| crystal | space group | theory | calculated min. direct gap [eV] | calculated band gap including spin-orbit coupling [eV] | density [g cm⁻³] | energy above the lowest-energy combination of other phases [meV per atom] | observed |
|---|---|---|---|---|---|---|---|
| InSe<sub>2</sub>Tl | I4/mcm, No. 140 | HSE06+D3 | 0.93 | 0.71 | 7.46 | -48 | smallest direct gap 1.36 eV (TlSe type, single crystal, forbidden direct transition fit, optical absorption), band gap 1.22 eV (single crystal, 300 K, indirect), density 7.18 g/cm³ (tetragonal, single crystal, 293 K) |